RhNiCu5 (space group Cm) by PET-OMat-S (machine-learned potential) => wavenumber of the lowest-lying optical phonon at the Brillouin zone centre (negative if imaginary) 94.41 cm⁻¹
D1a Ni4W by PET-OMat-S (machine-learned potential) => elastic stiffness c44 134.6 GPa, Poisson's ratio (Hill) 0.322, v_L (polycrystal) 5.358 km s⁻¹, polycrystalline transverse sound velocity 2.748 km s⁻¹, θ_D from elastic constants 404.1 K